Simulation summary

compound & case & theory & remark & core-level In 3d binding-energy shift (relative to its element's mean in the defect-free film) [eV] \\
\hline
non-crystalline In$_{2}$O$_{3}$ & In atom (with a share of the trapped electrons; neighbours O at 2.10, 2.16, 2.16 and 2.58 Å; nearest metal In at 2.75 Å; 3.05 Å from the defect) at interstitial H (charge -1; as a hydroxyl; nearest metals In at 2.6 Å, In at 2.7 Å, In at 2.7 Å, In at 2.9 Å and In at 2.9 Å) & r²SCAN ΔSCF & not checked against measurements; a learned potential made the glass; metals trap two of the electrons, and in HSE06 such forms are almost never as stable as charge +1; includes a lasting rearrangement of the glass; without the cell's charged background, about 0.2 eV higher per unit of positive charge & -0.34 \\
amorphous In-Ga oxide (In:Ga = 2:1) & In atom (neighbours O at 2.11, 2.12, 2.17, 2.19, 2.21 and 2.25 Å; nearest metal In at 3.05 Å; 3.69 Å from the defect) at an O vacancy (charge +2; the missing O was bonded to 2 In and 2 Ga; nearest metals In at 1.8 Å, Ga at 2.1 Å, In at 2.2 Å, Ga at 2.6 Å and Ga at 3.4 Å) & HSE06 ΔSCF on r²SCAN geometries & not checked against measurements; a learned potential made the glass; includes a lasting rearrangement of the glass; without the cell's charged background, about 0.2 eV higher per unit of positive charge & -0.69 \\